monoclinic Au3 Pd8 in C2/m, #12, platinum dopant on a gold site (next to 12 Pd), site fraction 1/9; DFT (r2SCAN); lattice constant a: 8.867 Å; lattice constant b: 3.950 Å; lattice constant c: 10.12 Å; mean distance from the doped site to its 12 nearest neighbours: 2.778 Å; change in volume per atom: -0.454 %
CdI2-type SiS2, tellurium dopant on a sulfur site, site fraction 1/48; rVV10; lattice constant a: 3.338 Å; lattice constant c: 5.893 Å; mean distance from the doped site to its 3 nearest neighbours: 2.642 Å; change in volume per atom: 1.594 %
orthorhombic B1 Pd3 in Pnma, #62, copper dopant on a palladium site (13-fold site), site fraction 1/24; DFT (r2SCAN); lattice constant a: 5.471 Å; lattice constant b: 7.592 Å; lattice constant c: 4.857 Å; mean distance from the doped site to its 2 nearest neighbours: 2.237 Å; change in volume per atom: -0.785 %
AgCu2O4 in C2/c, N substituting for O, 1 in 16; DFT (r2SCAN); lattice constant a: 7.684 Å; lattice constant b: 10.04 Å; lattice constant c: 5.455 Å; mean distance from the doped site to its 3 nearest neighbours: 1.920 Å; change in volume per atom: -0.832 %
trigonal Ge1 Ni4 Si1 Sr2 in P-3m1, #164; DFT (r2SCAN); lattice constant a: 4.053 Å; lattice constant c: 10.49 Å; density: 5.682 g/cm³; mean distance to the nearest neighbour: 2.508 Å; shortest distance between two atoms: 2.364 Å
La2Sn2O7 pyrochlore, carbon dopant on an oxygen site (next to 2 Sn), site fraction 1/28; hybrid DFT (HSE06); lattice constant a: 10.74 Å; mean distance from the doped site to its 2 nearest neighbours: 2.117 Å; change in volume per atom: 1.223 %
Zr2VCN2 in P3m1; DFT-PBEsol; lattice constant a: 3.161 Å; lattice constant c: 7.550 Å
orthorhombic Cl2 H2 Mo1 O3 in Pmn21, #31, niobium dopant on a molybdenum site, site fraction 1/4; rev-vdW-DF2; lattice constant a: 9.077 Å; lattice constant b: 3.886 Å; lattice constant c: 6.918 Å; mean distance from the doped site to its 2 nearest neighbours: 1.834 Å; change in volume per atom: 0.213 %
trigonal N1 Ta1 V1 in P3m1, #156; DFT (r2SCAN); lattice constant a: 2.991 Å; lattice constant c: 4.637 Å; density: 11.37 g/cm³; mean distance to the nearest neighbour: 2.064 Å; shortest distance between two atoms: 2.020 Å
rhombohedral ordered Cd0.75Zn0.25S in R3m, #160, mercury dopant on a zinc site, site fraction 1/4; DFT (r2SCAN); lattice constant a: 4.088 Å; lattice constant c: 40.25 Å; mean distance from the doped site to its 4 nearest neighbours: 2.584 Å; change in volume per atom: 1.635 %
TaNbVC2 in R3m, P substituting for C (next to 3 Ta and 3 V), 1 in 14; DFT (r2SCAN); lattice constant a: 3.126 Å; lattice constant c: 21.71 Å; mean distance from the doped site to its 6 nearest neighbours: 2.331 Å; change in volume per atom: 2.454 %
tetragonal Cu1 Zn8 in I4/mmm, #139; DFT (r2SCAN); lattice constant a: 8.064 Å; lattice constant c: 3.808 Å; density: 7.865 g/cm³; mean distance to the nearest neighbour: 2.656 Å; shortest distance between two atoms: 2.643 Å
orthorhombic In3 La5 O1 in Fmmm, #69; DFT (r2SCAN); lattice constant a: 12.16 Å; lattice constant b: 12.16 Å; lattice constant c: 15.02 Å
trigonal Co1 Se1 in P-3m1, #164; r2SCAN+rVV10; lattice constant a: 3.682 Å; lattice constant c: 6.119 Å
triclinic Ge5 N6 O3 Re1 in P1, #1, pair in the far arrangement; hybrid DFT (HSE06); lattice constant a: 7.532 Å; lattice constant b: 7.654 Å; lattice constant c: 7.850 Å; shortest distance between the two Re atoms: 5.101 Å
monoclinic B2 Li3 O6 Sc1 in P21/c, #14, silicon dopant on a boron site, site fraction 1/8; hybrid DFT (HSE06); lattice constant a: 4.769 Å; lattice constant b: 5.998 Å; lattice constant c: 9.487 Å; mean distance from the doped site to its 3 nearest neighbours: 1.603 Å; change in volume per atom: 2.140 %